Calculated properties

Formula  Space group  Case  Functional  Remark  Result
MgHgSeS  R3m  interstitial Cd  r2SCAN+rVV10  with one Hg atom pushed out of its site  volume change on inserting one Cd atom 23.5 Å3
ordered CdTe<sub>0.2</sub>Se<sub>0.8</sub>  #156  Cd self-interstitial  r2SCAN+rVV10  -  volume change on inserting one Cd atom 18.8 Å3; net spin moment change of the simulation cell after inserting one cadmium atom 0.00 Bohr magnetons